compound & method & remark & E$_F$ − E$_v$ at the interface [eV] \\
\hline
CoSn on amorphous HfSiO4 & r²SCAN with HSE06 band edges & a learned potential made the glass; doubtful & 4.228 \\
crystalline MoC on amorphous HfO2 with 4.5 O/nm² between them & r²SCAN with HSE06 band edges & a learned potential made the glass; doubtful & 3.787 \\
Al$_2$O$_3$/Ir$_3$Hf interface & r²SCAN with HSE06 band edges & a learned potential made the glass; doubtful & 3.764 \\
HfO$_2$/crystalline AgCu interface & r²SCAN with HSE06 band edges & a learned potential made the glass; doubtful & 3.719 \\
Al$_2$O$_3$/crystalline Mo$_3$ZrC$_4$ interface, with 2 O/nm² at the interface & r²SCAN with HSE06 band edges & a learned potential made the glass; doubtful & 4.229 \\
HfO$_2$/largely disordered HfTl interface, with 2 O/nm² at the interface & r²SCAN with HSE06 band edges & a learned potential made the glass; doubtful & 4.321 \\
Al$_2$O$_3$/largely disordered LaTi interface & r²SCAN with HSE06 band edges & a learned potential made the glass; doubtful & 4.97 \\
Fm-3m Ir(100) on I4mm Pb2ZrTiO6(110) [perovskite (100)] & r²SCAN+rVV10 with HSE06 band edges & this method failed a lab check: a barrier's change between two metals on one substrate & 1.81 \\